{"compound": "orthorhombic Zn4Te3Se", "space_group": "Pmm2, orthorhombic", "method": "r2SCAN+rVV10", "bulk modulus B0 [GPa]": 55}